| formula | space group | theory | mean atomic volume [Å³/atom] |
|---|---|---|---|
| LiZnAsO4 | I-4 | HSE06 | 13.1 |